* ZrTi4Co (P4/mmm): PBEsol net magnetic moment μ 0.00 μ_B/atom